In<sub>2</sub>Au<sub>4</sub>YLa<sub>5</sub> (space group I4mm, #107), fixed La<sub>5</sub>YAu<sub>4</sub>Ag<sub>2</sub> cell by optB86b-vdW (remark: doubtful: the average over energy may be far from the value at the Fermi level itself, and can even change the other way) → DOS near E<sub>F</sub> (about ±0.4 eV) 0.893 states/eV per atom
ZrSnSiGeO<sub>7</sub> (space group P1, #1) by GGA-PBEsol → directional harmonic mean hole mass ⟨1/m<sub>h</sub>*⟩⁻¹ 1.879 m0, VRH shear modulus G 53.09 GPa, Young's modulus (Voigt–Reuss–Hill average) 135.7 GPa, Hill-averaged Poisson ratio 0.278, isotropic aggregate V<sub>P</sub> 5.980 km s⁻¹
RbKCs<sub>2</sub>Te<sub>2</sub> (space group P-4m2, #115) by MACE-MPA-0 (machine-learned potential) → incompressibility 12 GPa
Rh<sub>4</sub>VTa<sub>3</sub> (space group I4/mmm, #139) by GGA-PBEsol → average volume per atom 14.9 Å³/atom
NiReNb<sub>10</sub> (space group I4/mmm, #139) by MACE-MPA-0 (machine-learned potential) → incompressibility 202 GPa
HfCu<sub>2</sub>MgTe<sub>4</sub> (space group I-42m, #121) by r²SCAN+rVV10 → enthalpy of formation -0.49 eV/atom
ordered MgSe<sub>0.5</sub>Te<sub>0.5</sub> (space group R-3m, #166), (0001) in-plane biaxial strain of -0.8% by PET-OMAD-S (machine-learned potential) → strain-induced change in total energy 0.983 meV per atom, mean in-plane stress (negative in compression) -0.870 GPa
CuRh<sub>2</sub>Si (space group Immm, #71) by r²SCAN → average volume per atom 12.4 Å³/atom
Al<sub>2</sub>B<sub>3</sub>N<sub>5</sub> (space group R3m, #160) by LDA → theoretical smallest direct gap 3.552 eV
Hf2Ti2N3 (space group Imm2) by MACE-MPA-0 (machine-learned potential) → average volume per atom 12.2 Å³/atom
SnNb<sub>2</sub>S<sub>2</sub>Se<sub>4</sub> (space group P3m1, #156) by HSE06+D3(BJ) → DOS near E<sub>F</sub> (about ±0.2 eV) 0.392 states/eV per atom
AgPd<sub>3</sub>ZrHf (space group Imm2, #44) by SevenNet-0 (machine-learned potential) → VRH shear modulus G 24.95 GPa, Young's modulus (Voigt–Reuss–Hill average) 70.81 GPa, highest Gamma-point phonon wavenumber of the calculated cell 175.5 1/cm, ΔE<sub>mix</sub> vs. P4mm Hf<sub>2</sub>Pd<sub>3</sub>Ag and P4mm Zr<sub>2</sub>Pd<sub>3</sub>Ag -0.919 meV per atom, Hill-averaged Poisson ratio 0.419, isotropic aggregate V<sub>P</sub> 4.066 km s⁻¹
Hf<sub>5</sub>S<sub>3</sub>Se<sub>5</sub>Te<sub>2</sub> (space group P3m1, #156) by rVV10 → incompressibility 35 GPa
IrNiCu2 (space group P4mm) by PET-OMat-S (machine-learned potential) (remark: without LO-TO splitting) → highest optical phonon frequency at Γ 254 1/cm
In<sub>4</sub>NP<sub>2</sub>Sb (space group P3m1, #156) by r²SCAN+SOC → DOS near E<sub>F</sub> (about ±0.2 eV) 0.084 states/eV per atom
CuAl2-type NiTa<sub>2</sub> (space group I4/mcm, #140), (100) in-plane biaxial strain of -1% by GGA-PBEsol (remark: without LO-TO splitting) → highest optical phonon frequency at Γ 359 1/cm